* Pt2Pd8Sn (space group P-1), neutral Pt vacancy, 33-atom cell, from the pure elements: r2SCAN+SOC (remark: doubtful: it includes the strain energy of another functional's geometry) formation energy 1.43 eV
* tetragonal BaPSc (space group P4/nmm), neutral Sc vacancy (V_Sc), pure-element reservoirs, 24-atom supercell: DFT-HSE06 (remark: doubtful: it includes the strain energy of another functional's geometry) formation energy 1.01 eV
* In6AlP6Sb (space group R3m), neutral P vacancy (site 3 of 6), 42-atom cell, from the pure elements: DFT-PBEsol (remark: doubtful: it relaxed to a cell whose proportions differ from the given one's by over 8%) formation energy 1.85 eV
* cubic CaCu7O12 (space group Im-3), neutral Cu vacancy (V_Cu) (6-fold site), pure-element reservoirs, 40-atom supercell: DFT-r2SCAN formation energy 4.62 eV
* orthorhombic Fe3Pd5 (space group Cmmm), neutral Fe vacancy (V_Fe) (next to 4 Fe and 8 Pd), Pd-rich environment, 32 atoms per supercell: DFT-r2SCAN formation energy 0.83 eV
* RbMgIrCl6 (space group P312), neutral Rb interstitial, 27-atom cell, from the pure elements: SevenNet-0 (machine-learned potential) formation energy -2.16 eV
* tetragonal GeNi3Pd3Si5 (space group P4mm), neutral Pd vacancy (V_Pd) (next to 1 Ge and 5 Si), pure-element reservoirs, 48-atom supercell: optPBE-vdW (remark: doubtful: it includes the strain energy of another functional's geometry) formation energy 1.18 eV
* tetragonal Ca2Ga3Ir4Zn (space group P-4m2), neutral Ir vacancy (V_Ir) (site 2 of 3), pure-element reservoirs, 40-atom supercell: r2SCAN+D3(BJ) formation energy 1.40 eV
* Pb3SnSe2Te2 (space group R3m), neutral Sn-on-Se antisite (next to 6 Pb), 32-atom cell, from the pure elements: DFT-PBEsol (remark: doubtful) formation energy 2.24 eV
* elpasolite F6InNaRb2, neutral native F interstitial (F_i), pure-element reservoirs, 30-atom supercell: DFT-PBEsol formation energy 0.67 eV
* orthorhombic AlIn7Sb8 (space group Amm2), neutral Al-on-Sb antisite defect (Al_Sb) (site 4 of 4), pure-element reservoirs, 32-atom supercell: DFT-HSE06 (remark: doubtful: it includes the strain energy of another functional's geometry) formation energy 2.34 eV
* monoclinic LaNi2ScSn2 (space group C2/m), neutral Ni vacancy (V_Ni), pure-element reservoirs, 24-atom supercell: SevenNet-l3i5 (machine-learned potential) formation energy 0.87 eV